| crystal | system | theory | remark | result |
|---|---|---|---|---|
| the reaction Al(hfac)(CH3)* → Al(CH3)* + hfac* on Al-terminated θ-CuAl2(001) | hfac: hexafluoroacetylacetonate | harmonic transition-state theory on RPBE//rev-vdW-DF2 | the surface itself rearranges; the saddle has no imaginary mode on a rigid slab; the barrier may be too low, as DFT didn't follow the whole path | log10 of the reverse reaction rate per site in s⁻¹ at unit coverages and 300 °C 3.6 |
| reaction Al(CH3CH(CH2)CH3)(EtCp)* → Al(EtCp)* + CH3CH(CH2)CH3* on Al/Co-terminated CoAl(110) | - | harmonic transition-state theory on rev-vdW-DF2 | this method missed its lab check on barriers | log10 of the reverse reaction rate per site in s⁻¹ at unit coverages and 300 °C 5.1 |
| conversion of adsorbed Mo(NH2)F6 to adsorbed Mo(HF)(NH)F5 on Mo/N-terminated β-Mo2N(001) | - | harmonic transition-state theory on rev-vdW-DF2 | this method missed its lab check on barriers; a bond is so stretched that an adsorbate may be little more than its pieces; only an estimate, as no saddle converged | 300 °C reverse rate constant, log10(k/s⁻¹) 8.0 |
| bond scission in CH2OH* yielding HCHO* + H* on hexagonal MoSi2(10-11) terminated by Si atoms | - | harmonic transition-state theory on r2SCAN+rVV10//rev-vdW-DF2 | the same calculation in rev-vdW-DF2 missed its lab check on barriers | log10 of the reverse reaction rate per site in s⁻¹ at unit coverages and 300 °C -1.2 |